When an O atom (bonded to 1 In, 2 Ga and 1 Zn; 2.90 Å from the defect) at an O vacancy (charge 0; the missing O was bonded to 2 In and 1 Ga; nearest metals Ga at 1.7 Å, In at 2.0 Å, In at 2.5 Å, Zn at 2.9 Å and In at 3.0 Å) in a-InGaZnO<sub>4</sub> obtained at a quenching rate of 270 K ps⁻¹ is calculated with r²SCAN (remark: such values missed their lab check; a learned potential made the glass), the quadrupole coupling C_Q of ¹⁷O is 3.00 MHz and the field-gradient asymmetry η is 0.71.